Calculations on orthorhombic O4 Sn1 Zr1 in Pnc2 (using the TiSnO4 cell parameters) with r²SCAN0 yield a calculated smallest direct gap of 6.686 eV.
Calculations on Ru4Pt in P-3m1 with PET-OMat-S (machine-learned potential) yield a bulk modulus of 280 GPa.
With PBEsol, we obtain for trigonal LiInSe2 (lithium indium selenide) in P3m1 a formation energy of -0.77 eV/atom.
With HSE06, we obtain for trigonal Al2 As4 In1 Sc1 in P3m1 ((0001) plane strained biaxially by +1.5%) a calculated band gap of 1.48 eV.
Calculations on tetragonal Hf1 Li2 O4 V1 in P4/mmm with WC yield a net magnetic moment of 0.23 μB/atom.
Calculations on cubic Pd1 Sn1 Zr1 in F-43m with GW (G0W0@PBE) yield a calculated band gap of 0.73 eV.
Calculations on In2GaP2As in Imm2 with PBEsol yield a formation energy of -0.25 eV/atom.
With TPSS, we obtain for B1 hafnium mononitride a density of states within about 0.2 eV of the Fermi level of 0.302 states/eV per atom and a mean Fermi velocity of 10.93 10⁵ m/s.